Crystal, Functional, Result
"As for Si in the film (site 7, with 7 Ti, 2 Ge and 1 Si as neighbours) at a contact of amorphous Ti0.50(Si,Ge)0.50 on Si0.5Ge0.5, wide sample 3", HSE06 with spin–orbit coupling, segregation energy E_seg from the bulk -1.20 eV; electron injection barrier shift -0.00929 eV
"As in a void of the film (site 3, with 2 Ti and 6 Si as neighbours) at a contact of amorphous Ti0.50Si0.50 on Si, sample 6", "r²SCAN (VASP, relaxed)", segregation energy E_seg from the bulk 0.44 eV; electron injection barrier shift 0.0156 eV; dopant-induced volume change 16.7 Å³
"substitutional selenium impurity at the amorphous-Ti0.50Si0.50-on-Si contact (sample 13, atomic plane 1, Si site 1, first shell of 2 Ti and 3 Si)", "PET-MAD (a learned potential, unrelaxed)", segregation energy E_seg from the bulk -1.64 eV
"P substituting for Ge in the amorphous layer at the Ti0.33(Si,Ge)0.67/Si0.5Ge0.5 interface (site 4, coordinated by 2 Ti, 3 Ge and 1 Si, sample 4)", HSE06 with spin–orbit coupling, segregation energy E_seg from the bulk -0.837 eV; electron injection barrier shift -0.0455 eV
"substitutional antimony impurity at the amorphous-Ti0.50Si0.50-on-Si contact (sample 23, atomic plane 2, Si site 3, first shell of 2 Ti and 3 Si)", "r²SCAN (VASP, relaxed)", segregation energy E_seg from the bulk -0.666 eV; electron injection barrier shift -0.237 eV; dopant-induced volume change 9.30 Å³
"Ga for Si in plane 4 (site 4, with 4 Si as neighbours) at a contact of amorphous Ti0.50Si0.50 on Si, sample 14", "r²SCAN (VASP, relaxed)", segregation energy E_seg from the bulk -0.693 eV; electron injection barrier shift 0.541 eV; dopant-induced volume change 1.97 Å³
"B substituting for Si in plane 5 (site 1, 4 Si neighbors) at the a-Ti0.50Si0.50/Si interface, sample 23", "HSE06 (our DFT code, unrelaxed)", segregation energy E_seg from the bulk -0.433 eV; electron injection barrier shift 1.15 eV
"C for Ge in the film (site 1, with 3 Ni and 2 Ge as neighbours) at a contact of amorphous Ni0.50Ge0.50 on Ge, sample 3", "PET-MAD (a learned potential, unrelaxed)", segregation energy E_seg from the bulk 0.103 eV
"In substituting for Si in plane 2 (site 4, 4 Si neighbors) at the a-Ti0.33Si0.67/Si interface, sample 3", "r²SCAN (VASP, relaxed, force limit: 0.01, spin orbit: False)", segregation energy E_seg from the bulk -1.05 eV; electron injection barrier shift 0.310 eV; dopant-induced volume change 4.15 Å³
"substitutional phosphorus dopant at the amorphous-Ti0.50Si0.50-on-Si contact (wide sample 4, atomic layer 1, Si site 6, neighbouring atoms: 4 Ti and 3 Si)", "PET-MAD (a learned potential, unrelaxed)", segregation energy E_seg from the bulk -0.431 eV
"Ge-site Ga impurity in an a-Ti0.50(Si,Ge)0.50 film contacting Si0.5Ge0.5 (site 1 of sample 13, coordination shell of 5 Ti and 1 Ge)", HSE06 with spin–orbit coupling, segregation energy E_seg from the bulk -0.889 eV; electron injection barrier shift -0.0803 eV
amorphous Ti0.50Si0.50 contact on Si (wide sample 2) with S in place of the Si atom at site 1 in the film (adjacent to 2 Ti and 4 Si), HSE06 with spin–orbit coupling, segregation energy E_seg from the bulk -2.27 eV; electron injection barrier shift 0.0274 eV